Simulation summary

Crystal  Theory  Remark  Result
amorphous Ge18Si12Te70  r²SCAN with HSE06's shift  a learned potential made the glass; this method failed a lab check: Tauc gap, between like materials  calculated Tauc gap 0.721 eV
amorphous Sn71In29 oxide  r²SCAN with HSE06's shift  a learned potential made the glass  refractive index at 633 nm 2.101
amorphous Si70B23Ca7 oxynitride with 19% N  DFT (r2SCAN)  a learned potential made the glass  static dielectric constant 5.40
Ge45As8Te19Se28 glass  r²SCAN with HSE06's shift  a learned potential made the glass; this method failed a lab check: Tauc gap, between like materials  calculated Tauc gap 0.555 eV
amorphous Si70Ca30 oxynitride with 34% N  r²SCAN+rVV10  a learned potential made the glass  density 2.837 g/cm³; Young's modulus 112 GPa; mean coordination of the cations 4.67; mean bond length 1.987 Å; formation energy -2.45 eV/atom
Si0.78Al0.22O1.046N0.563 glass  r²SCAN+rVV10  a learned potential made the glass  density 2.702 g/cm³; Young's modulus 133 GPa; mean coordination of the cations 4.04; mean bond length 1.706 Å; formation energy -2.24 eV/atom
amorphous B61Mg39 oxide  r²SCAN with HSE06's shift  a learned potential made the glass  calculated Tauc gap 6.81 eV; refractive index at 633 nm 1.564
Ge10Sb43Te47 glass  r²SCAN with HSE06's shift  a learned potential made the glass; this method failed a lab check: Tauc gap, between like materials  calculated Tauc gap 0.420 eV
32.6In2O3·48.5SnO2·18.9Al2O3 glass  r²SCAN with HSE06's shift  a learned potential made the glass  refractive index at 633 nm 1.995
amorphous B42Al28Si22P8 oxide  DFT (r2SCAN)  a learned potential made the glass  static dielectric constant 4.27
65.8ZnO·14.6Ga2O3·12In2O3·7.6ZrO2 glass  r²SCAN with HSE06's shift  a learned potential made the glass  refractive index at 633 nm 2.024
amorphous Si81Al12Zr7 oxynitride with 66% N  r²SCAN with HSE06's shift  a learned potential made the glass  calculated Tauc gap 3.52 eV; refractive index at 633 nm 1.944
75.7SiO2·14.2B2O3·4.1Al2O3·5.9TiO2 glass  DFT (r2SCAN)  a learned potential made the glass  static dielectric constant 4.09
Sn6Ge20Te74 glass  r²SCAN with HSE06's shift  a learned potential made the glass  refractive index at 1550 nm 4.582
48.2In2O3·33.6Ga2O3·18.2GeO2 glass  r²SCAN with HSE06's shift  a learned potential made the glass  refractive index at 633 nm 2.009
96.9SiO2·3.1Al2O3 glass  DFT (r2SCAN)  a learned potential made the glass  formation energy -2.919 eV/atom